Crystal  Symmetry  Case  Functional  Result
tungsten(IV) sulfide  P6_3/mmc  Zn_i migration, bulk 2H, charge state +2  HSE06  migration energy barrier Em parallel to the (0 0 1) plane 0.50 eV
AlMo4S8 (100) surface  F-43m  terminated by 4 S, with 2 Mo beneath, from the bulk band edges  HSE06  ionization energy 5.7 eV
diamond cubic Si  Fd-3m  Er on Si's site, in the growth that favours it most  r²SCAN with HSE06 band edges  formation energy with the Fermi level at midgap 4.06 eV
AgV3O8  P21/m  (10-1) surface, ending in half a plane of Ag over O  r²SCAN  vertical relaxation of surface silver (negative towards the centre of the slab) -0.27 angstrom